Calculated properties

Calculations on the 11 non-hydroxyl O atoms (those within 4 Å of the defect) at interstitial H (charge -1; as a hydroxyl; nearest metals Ga at 2.4 Å, In at 2.5 Å, In at 2.6 Å, In at 2.8 Å and Ga at 3.0 Å) in low-density amorphous InGaZnO<sub>4</sub> (4.75 g/cm³) with DFT (r2SCAN) (remark: not checked against measurements; a learned potential made the glass; it may ionize in a larger cell; metals trap two of the electrons, and in HSE06 such forms are almost never as stable as charge +1; without the cell's charged background, about 0.2 eV higher per unit of positive charge) yield a mean initial-state O 1s binding-energy shift (relative to the same atoms without the defect) of -0.40 eV.